Simulation summary

Crystal & Symmetry & Functional & Remark & E_f [eV/atom] \\
\hline
Nb4W2Si3Ge & Amm2 & r2SCAN & - & -0.46 \\
Ti2Co3NiSi2Ge2 & C2 & LDA & doubtful: it includes the strain energy of another functional's geometry & -0.54 \\
CoCu3NiRuW2 & C2/m, monoclinic & AM05 & doubtful: it includes the strain energy of another functional's geometry & 0.29 \\
Al8IrNi2PtRu4 & Fmm2, orthorhombic & PBEsol & - & -0.78 \\